DFT results

When Tl2MgCl3F in No. 71 is calculated with r2SCAN+rVV10 shifted to the HSE06 gap, the photon energy at which the direct absorption coefficient reaches 1 μm⁻¹ is 3.40 eV, the theoretical blueshift of the absorption onset from the bandgap is 0.25 eV, the photon energy at which the direct absorption coefficient reaches 10 μm⁻¹ is 4.57 eV, the direct contribution to the absorption coefficient at 589 nm is 0.00 per μm and the ideal PCE at 0.5 μm absorber thickness (direct transitions only) is 1.5 %.

We ran r2SCAN on Ca3Ru4Ga4 in I-43m and found that its DOS at the Fermi level is 0.31 per eV per atom.